DFT results

DFT-HSE06 gives PtPbPO6 (P312) a lowest ω_opt(Γ) (< 0 if imaginary) of 108.4 cm⁻¹.

DFT-PBEsol predicts that Sc2MgSeSTe2 (No. 1) (same cell size and shape as MgIn2SeSTe2) has a lowest ω_opt(Γ) (< 0 if imaginary) of 43.50 cm⁻¹, a mean high-frequency relative permittivity of 6.441 and a static refractive index n(0) averaged over directions of 2.538.

DFT-PBEsol gives SrClI (No. 129) (same cell size and shape as SrBrI) a lowest ω_opt(Γ) (< 0 if imaginary) of 30.31 cm⁻¹, a mean high-frequency relative permittivity of 3.903, a static refractive index n(0) averaged over directions of 1.976 and a Δn (ne − no) of -0.011.

DFT-PBEsol gives GaGeO3 (No. 162) (-2.4% uniaxial deformation along [11-20]) a lowest ω_opt(Γ) (< 0 if imaginary) of 136.9 cm⁻¹, a mean high-frequency relative permittivity of 4.080 and a static refractive index n(0) averaged over directions of 2.020.

r2SCAN+rVV10 gives TiZrSe4 (No. 10) a lowest ω_opt(Γ) (< 0 if imaginary) of -33.51 cm⁻¹.

DFT-PBEsol predicts that Ag3SO4F (P-43m) (-2% uniaxial strain along [110]) has a lowest ω_opt(Γ) (< 0 if imaginary) of 26.09 cm⁻¹.

DFT-PBEsol gives CdZn2BeS4 (No. 111) a lowest ω_opt(Γ) (< 0 if imaginary) of 72.94 cm⁻¹, a mean high-frequency relative permittivity of 6.002, a static refractive index n(0) averaged over directions of 2.450 and a Δn (ne − no) of -0.021.

BEEF-vdW gives SC16 gallium monoarsenide (No. 205) (biaxially strained by +2.25% in the (111) plane) (remark: doubtful: differences from other cells or methods may come from unequal k-meshes, smearings or other settings) a lowest ω_opt(Γ) (< 0 if imaginary) of 62.69 cm⁻¹.

DFT-PBEsol predicts that SrMgZn2 (R-3m) (on the lattice of SrMgCu2) has a lowest ω_opt(Γ) (< 0 if imaginary) of 98.15 cm⁻¹, a phonon-limited basal-plane resistivity at 300 K of 14.90 micro-ohm cm, a ρph(300 K) along c of 31.68 micro-ohm cm, an electron-phonon mass enhancement parameter λ of 0.460 and an electron mean free path at 300 K of 6.822 nm.

DFT-PBEsol predicts that SnAg4In (No. 12) has a lowest ω_opt(Γ) (< 0 if imaginary) of 54.48 cm⁻¹.

DFT-PBEsol gives Zn2Cd4Se2Te3S (No. 1) (biaxially strained by +1% in the (100) plane) a lowest ω_opt(Γ) (< 0 if imaginary) of 34.50 cm⁻¹.

PET-MAD-S 1.6 (machine-learned potential) predicts that LiRbGeF6 (No. 149) has a lowest ω_opt(Γ) (< 0 if imaginary) of 68.08 cm⁻¹.